{"formula": "AlN2ZnZr4", "sg": "P-6m2, hexagonal", "xc": "DFT-r2SCAN", "ε_1 at 633 nm": 2.3, "imaginary dielectric function ε_2(633 nm)": 17}
{"formula": "Hf4In3W", "sg": "P4/mmm, tetragonal", "xc": "DFT-r2SCAN", "ε_1 at 633 nm": 2.7, "imaginary dielectric function ε_2(633 nm)": 28}
{"formula": "ordered Hf0.75Zr0.25Zn", "sg": "P4/mmm, tetragonal", "xc": "DFT-r2SCAN", "ε_1 at 633 nm": 6.1, "imaginary dielectric function ε_2(633 nm)": 26}
{"formula": "AgAuCuZn2", "sg": "Cmcm, orthorhombic", "xc": "DFT-r2SCAN", "ε_1 at 633 nm": -15, "imaginary dielectric function ε_2(633 nm)": 7.4}
{"formula": "Ba3Al2Sb4", "sg": "C2/m", "xc": "r2SCAN+rVV10", "ε_1 at 633 nm": 14, "imaginary dielectric function ε_2(633 nm)": 8.8}
{"formula": "C2Ga2NbTa3", "sg": "P3m1, trigonal", "xc": "DFT-r2SCAN", "ε_1 at 633 nm": 6.2, "imaginary dielectric function ε_2(633 nm)": 16}
{"formula": "Pt3Si5Sr2", "sg": "Ibam, orthorhombic", "xc": "DFT-r2SCAN", "ε_1 at 633 nm": -1.6, "imaginary dielectric function ε_2(633 nm)": 14}
{"formula": "GeSSc2", "sg": "R-3m, rhombohedral", "xc": "DFT-r2SCAN", "ε_1 at 633 nm": 4.6, "imaginary dielectric function ε_2(633 nm)": 14}
{"formula": "WRh2Pt", "sg": "Ama2", "xc": "DFT-r2SCAN", "ε_1 at 633 nm": 17, "imaginary dielectric function ε_2(633 nm)": 41}
{"formula": "As2BaIn2", "sg": "P6_3/mmc, hexagonal", "xc": "r2SCAN+rVV10", "ε_1 at 633 nm": 18, "imaginary dielectric function ε_2(633 nm)": 4.5}
{"formula": "AuBi", "sg": "P6_3/mmc, hexagonal", "xc": "r2SCAN+rVV10", "ε_1 at 633 nm": -9.3, "imaginary dielectric function ε_2(633 nm)": 10}
{"formula": "B2MoNb2", "sg": "P4/mbm, tetragonal", "xc": "DFT-r2SCAN", "ε_1 at 633 nm": 5.5, "imaginary dielectric function ε_2(633 nm)": 24}
{"formula": "Al3Pt4Sc2", "sg": "Cmce, orthorhombic", "xc": "DFT-r2SCAN", "ε_1 at 633 nm": -2.2, "imaginary dielectric function ε_2(633 nm)": 17}
{"formula": "Pd3RhSn4Sr2", "sg": "P-4m2, tetragonal", "xc": "DFT-r2SCAN", "ε_1 at 633 nm": -9.9, "imaginary dielectric function ε_2(633 nm)": 11}
{"formula": "Cu9MgY2", "sg": "R-3m, rhombohedral", "xc": "DFT-r2SCAN", "ε_1 at 633 nm": -10, "imaginary dielectric function ε_2(633 nm)": 16}
{"formula": "Ag3Ba", "sg": "Pnma, orthorhombic", "xc": "DFT-r2SCAN", "ε_1 at 633 nm": -7.3, "imaginary dielectric function ε_2(633 nm)": 15}
{"formula": "B2Cr3W", "sg": "Fmm2, orthorhombic", "xc": "DFT-r2SCAN", "ε_1 at 633 nm": 6.1, "imaginary dielectric function ε_2(633 nm)": 32}
{"formula": "NiSbSi", "sg": "P2_1/c, monoclinic", "xc": "DFT-r2SCAN", "ε_1 at 633 nm": 13, "imaginary dielectric function ε_2(633 nm)": 39}
{"formula": "C3Er2Mo2", "sg": "C2/m, monoclinic", "xc": "DFT-r2SCAN", "ε_1 at 633 nm": -0.74, "imaginary dielectric function ε_2(633 nm)": 15}
{"formula": "TaRhGa", "sg": "P-6m2", "xc": "DFT-r2SCAN", "ε_1 at 633 nm": 11, "imaginary dielectric function ε_2(633 nm)": 19}
{"formula": "Pt2Sb3Sn", "sg": "Pm, monoclinic", "xc": "DFT-r2SCAN", "ε_1 at 633 nm": 13, "imaginary dielectric function ε_2(633 nm)": 23}
{"formula": "Y5GeTe5", "sg": "C2/m", "xc": "r2SCAN+rVV10", "ε_1 at 633 nm": 7.4, "imaginary dielectric function ε_2(633 nm)": 5.5}
{"formula": "Ti4CN", "sg": "P21/c", "xc": "DFT-r2SCAN", "ε_1 at 633 nm": 5.0, "imaginary dielectric function ε_2(633 nm)": 17}
{"formula": "CuLaPdY", "sg": "F-43m, cubic", "xc": "DFT-r2SCAN", "ε_1 at 633 nm": 2.3, "imaginary dielectric function ε_2(633 nm)": 12}